1. low-density amorphous InGaZnO$_4$ (5.24 g/cm³), Ga atom (bonded to 4 O; 3.58 Å from the defect) at an O vacancy holding two H (charge +2; as one H on metal and a hydroxyl; the missing O was bonded to 2 Ga and 1 Zn; nearest metals Ga at 1.9 Å, Ga at 1.9 Å, Zn at 2.6 Å, In at 3.6 Å and Ga at 3.8 Å): LAK on r2SCAN geometries (remark: such values missed their lab check; a learned potential made the glass) C_Q (e²qQ/h) of ⁷¹Ga -20.4 MHz
2. glassy Ga$_2$O$_3$, Ga atom (with a share of the trapped electrons; neighbours O at 1.92, 2.04 and 2.27 Å; nearest metal Ga at 2.49 Å; 4.92 Å from the defect) at interstitial H (charge -1; as a hydroxyl; nearest metals Ga at 2.3 Å, Ga at 2.5 Å, Ga at 2.6 Å, Ga at 2.9 Å and Ga at 3.2 Å): LAK on r2SCAN geometries (remark: such values missed their lab check; a learned potential made the glass; metals trap two of the electrons, and in HSE06 such forms are almost never as stable as charge +1; includes a lasting rearrangement of the glass) C_Q (e²qQ/h) of ⁷¹Ga -38.0 MHz, electric field gradient asymmetry parameter 0.42